First-principles data

Pt3Cu [I4/mmm]
functional: DFT-PBEsol
(ρλ)_c: 9.517 10⁻¹⁶ Ω m²
ΔE (vs. Cmmm phase): 40.28 meV atom⁻¹

Ti4ZrRh [P4/mmm]
functional: DFT (r2SCAN)
remark: doubtful
(ρλ)_c: 26.73 10⁻¹⁶ Ω m²

Zr2W3Al [R-3m]
functional: DFT (r2SCAN)
remark: doubtful
(ρλ)_c: 11.29 10⁻¹⁶ Ω m²

Nb2Si [I4/mcm], on the lattice of Mo2Si
functional: DFT-PBEsol
(ρλ)_c: 9.840 10⁻¹⁶ Ω m²

Nb2Ru3In [P4/mmm]
functional: DFT (r2SCAN)
(ρλ)_c: 98.32 10⁻¹⁶ Ω m²

Ni2Ga2Sn [P-3m1]
functional: DFT (r2SCAN)
(ρλ)_c: 19.95 10⁻¹⁶ Ω m²

CaPdP [P63/mmc]
functional: DFT (r2SCAN)
(ρλ)_c: 48.88 10⁻¹⁶ Ω m²

CaGaN [P4/nmm]
functional: DFT (r2SCAN)
(ρλ)_c: 101.6 10⁻¹⁶ Ω m²

ScSb [P63/mmc]
functional: DFT-PBEsol
(ρλ)_c: 54.14 10⁻¹⁶ Ω m²

BaCuSi2 [R-3m]
functional: DFT (r2SCAN)
(ρλ)_c: 29.07 10⁻¹⁶ Ω m²

CaAuAl [P4/nmm]
functional: DFT-PBEsol
(ρλ)_c: 37.66 10⁻¹⁶ Ω m²

Au2SnIn [Fm-3m]
functional: DFT-PBEsol
(ρλ)_c: 7.292 10⁻¹⁶ Ω m²

MgLaNi2Ga2 [P-3m1]
functional: DFT (r2SCAN)
(ρλ)_c: 19.80 10⁻¹⁶ Ω m²

BaNiSn3 [I4mm], on the lattice of SrNiSn3
functional: DFT (r2SCAN)
(ρλ)_c: 26.44 10⁻¹⁶ Ω m²

W3Mo2Ru [P4/mmm]
functional: DFT (r2SCAN)
(ρλ)_c: 13.93 10⁻¹⁶ Ω m²

Cu3Te2 [P-3m1], on the lattice of Ag3Te2
functional: DFT (r2SCAN)
(ρλ)_c: 24.59 10⁻¹⁶ Ω m²

Ca2MgAl3 [R-3m]
functional: DFT (r2SCAN)
(ρλ)_c: 15.37 10⁻¹⁶ Ω m²

Ti2Mo [P4/mmm]
functional: DFT (r2SCAN)
(ρλ)_c: 13.74 10⁻¹⁶ Ω m²

MgRh2PdB [P4/mmm]
functional: DFT (r2SCAN)
(ρλ)_c: 12.59 10⁻¹⁶ Ω m²

Ca3AgGa2 [P4/mmm]
functional: DFT-PBEsol
(ρλ)_c: 17.59 10⁻¹⁶ Ω m²

Hf2PdN [R-3m]
functional: DFT-PBEsol
remark: doubtful
(ρλ)_c: 26.62 10⁻¹⁶ Ω m²

SrTiIr [P4/nmm]
functional: DFT (r2SCAN)
(ρλ)_c: 64.36 10⁻¹⁶ Ω m²

Sr2PtCuAs2 [P-6m2]
functional: DFT (r2SCAN)
(ρλ)_c: 282.4 10⁻¹⁶ Ω m²

BaZn2Ge2 [I4/mmm]
functional: DFT-PBEsol
(ρλ)_c: 43.90 10⁻¹⁶ Ω m²

LaCoNiB2 [I-4m2]
functional: DFT (r2SCAN)
(ρλ)_c: 10.57 10⁻¹⁶ Ω m²

SrZn2AlSi [I4mm]
functional: DFT (r2SCAN)
(ρλ)_c: 37.52 10⁻¹⁶ Ω m²

La2PdCuGe2 [P-6m2], on the lattice of La2NiCuGe2
functional: DFT (r2SCAN)
(ρλ)_c: 461.1 10⁻¹⁶ Ω m²

MgCu2Al3 [P4/mmm]
functional: DFT (r2SCAN)
(ρλ)_c: 11.96 10⁻¹⁶ Ω m²

NiCuIn4 [P4/mmm], on the lattice of NiAgIn4
functional: DFT (r2SCAN)
(ρλ)_c: 11.47 10⁻¹⁶ Ω m²

Ru3Rh2Ag [P3m1]
functional: DFT (r2SCAN)
(ρλ)_c: 13.14 10⁻¹⁶ Ω m²

InZrAg [P63/mmc]
functional: DFT (r2SCAN)
(ρλ)_c: 5.319 10⁻¹⁶ Ω m²

Y4AgGa [P4/mmm]
functional: DFT (r2SCAN)
(ρλ)_c: 30.84 10⁻¹⁶ Ω m²